Computed values

With r2SCAN, we obtain for a free-standing [100] nanowire (d = 0.94 nm) of Cu-Al compound Cu₃Al in Pmmn, no. 59 (a shorter than b, 24 atoms per repeat, as Al₆Cu₁₈) a share of the bulk's bonds lost in the ideal cut (bonds of up to 3.08 Å) of 25 % and a share of undercoordinated atoms in the ideal cut of 75 %. Calculations on a free-standing 0.97 nm diameter [110] nanowire of OsSi in Pm-3m (24 atoms per repeat, as Os12Si12) with r2SCAN yield a share of the bulk's bonds lost in the ideal cut (bonds of up to 3.05 Å) of 27 % and a share of undercoordinated atoms in the ideal cut of 75 %. With r2SCAN, we obtain for a free-standing [110] nanowire (d = 1.14 nm) of Ti-Al compound TiAl in P4/mmm, no. 123 (indices of the four-atom cell, 18 atoms per repeat, Al₉Ti₉) a share of the bulk's bonds lost in the ideal cut (bonds of up to 3.37 Å) of 22 % and a share of undercoordinated atoms in the ideal cut of 67 %. Calculations on a free-standing 0.61 nm diameter [100] nanowire of RhSi in Pnma (12 atoms per repeat, as Rh6Si6) with r2SCAN yield a share of the bulk's bonds lost in the ideal cut (bonds of up to 2.89 Å) of 33 % and a share of undercoordinated atoms in the ideal cut of 92 %. With r2SCAN, we obtain for a free-standing [100] nanowire (d = 0.92 nm) of HfSi₂ (hafnium silicide) in Cmcm, no. 63 (wire stoichiometry Hf₅Si₁₀, 15 atoms in the 1D unit cell) a share of the bulk's bonds lost in the ideal cut (bonds of up to 3.23 Å) of 26 % and a share of undercoordinated atoms in the ideal cut of 73 %. Calculations on a free-standing 1.83 nm diameter [110] nanowire of RuAl in Pm-3m (84 atoms per repeat, as Al42Ru42) with r2SCAN yield a share of the bulk's bonds lost in the ideal cut (bonds of up to 3.1 Å) of 15 % and a share of undercoordinated atoms in the ideal cut of 48 %. With PBEsol, we obtain for a free-standing [110] nanowire (d = 0.87 nm) of Ni in Fm-3m, no. 225 (14 atoms per unit cell) a share of the bulk's bonds lost in the ideal cut (bonds of up to 2.94 Å) of 25 % and a share of undercoordinated atoms in the ideal cut of 71 %.